We ran r²SCAN+rVV10 on a surface Ir atom (bonded to O and 9 Ir, and to Ge of the adsorbate; 1.1 Å below the adsorbate-free surface's top heavy atom; one of 2 alike) beside reacted GeH4 (split into GeH2 (on Ir) and 2 × H (on Ir)) on (111) surface of iridium with 25% of its fcc hollows occupied by oxygen in a 2×2 superstructure (surface coverage 0.98 nm⁻²) (remark: other products may be lower) and found that its d_Ir-O is 2.06 angstrom, its shortest Ir–Ir bond is 2.65 angstrom, its longest Ir–Ir bond length is 2.84 angstrom and its length of the Ir-Ge bond to the adsorbed species is 2.44 angstrom.